## the aqueous equilibrium [Cd(H2O)7]²⁺ + H3SiO4⁻ ⇌ [Cd(H3SiO4)(H2O)5]⁺ + 2 H2O, ligand, in any protonation state: silicate
PBE0-D3(BJ)/SMD//B3LYP-D4 with 12 explicit outer waters results
remark: the same calculation in ωB97M-V/SMD missed its lab check; the method's mean absolute error on like measurements is 2.2 log units
log₁₀ K_bind (25 °C): 5.0

## [Zn(H₂O)₆]^2+ + NH₂OH <=> [Zn(NH₂OH)(H₂O)₅]^2+ + H₂O (aqueous), ligand, in any protonation state: hydroxylamine
DLPNO-CCSD(T)/CBS//B3LYP-D4 plus ωB97M-V/SMD solvation with no outer waters results
remark: the same calculation in ωB97M-V/SMD missed its lab check; the method's mean absolute error on like measurements is 9.5 log units; a structure keeps a stray imaginary mode
log₁₀ K_bind (25 °C): 1.2

## ligand substitution [Pb(H₂O)₆]²⁺ + C₃H₄N₂ ⇄ [Pb(C₃H₄N₂)(H₂O)₃]²⁺ + 3 H₂O in aqueous medium, ligand, in any protonation state: imidazole
r²SCAN-D4/SMD//B3LYP-D4 with no outer waters results
remark: the same calculation in ωB97M-V/SMD missed its lab check; the method's mean absolute error on like measurements is 8.8 log units
log₁₀ K_bind (25 °C): 2.5

## ligand substitution [Zn(C₂H₈N₂)(H₂O)₄]²⁺ + C₂H₈N₂ ⇄ [Zn(C₂H₈N₂)₂(H₂O)₂]²⁺ + 2 H₂O in aqueous medium, ligand, in any protonation state: ethylenediamine
ωB97M-V/SMD//B3LYP-D4 with 12 explicit outer waters results
remark: this method missed its lab check; the method's mean absolute error on like measurements is 1.8 log units; a structure keeps a stray imaginary mode
log₁₀ K_bind (25 °C): 7.6
standard reaction free energy ΔG° at 25 °C: -43.4 kJ/mol

## aqueous-phase ligand exchange [Zn(H₂O)₆]²⁺ + C₆H₄N₃⁻ → [Zn(C₆H₄N₃)(H₂O)₅]⁺ + H₂O, ligand, in any protonation state: benzotriazole
LC-ωPBE-D3(BJ)/SMD//B3LYP-D4 with no outer waters results
remark: the same calculation in ωB97M-V/SMD missed its lab check; the method's mean absolute error on like measurements is 8.8 log units
log₁₀ K_bind (25 °C): 7.7

## aqueous ligand substitution ([Ni(HO₂)₂(H₂O)₄] + HO₂⁻ = [Ni(HO₂)₃(H₂O)₃]⁻ + H₂O), ligand, in any protonation state: peroxide
ωB97M-V/C-PCM//B3LYP-D4 with no outer waters results
remark: the same calculation in ωB97M-V/SMD missed its lab check
log₁₀ K_bind (25 °C): 11.6

## [La(H₂O)₉]³⁺(aq) + F⁻(aq) ⇌ [LaF(H₂O)₈]²⁺(aq) + H₂O
PBE0-D3(BJ)/SMD//B3LYP-D4 with 12 explicit outer waters results
remark: the same calculation in ωB97M-V/SMD missed its lab check; the method's mean absolute error on like measurements is 2.2 log units
log₁₀ K_bind (25 °C): 3.2

## [Pd(NH₂OH)(H₂O)₃]^2+ + NH₂OH <=> [Pd(NH₂OH)₂(H₂O)₂]^2+ + H₂O (aqueous), ligand, in any protonation state: hydroxylamine
ωB97M-V/SMD//B3LYP-D4 with no outer waters results
remark: this method missed its lab check; the method's mean absolute error on like measurements is 8.1 log units
log₁₀ K_bind (25 °C): 9.3
standard reaction free energy ΔG° at 25 °C: -53.2 kJ/mol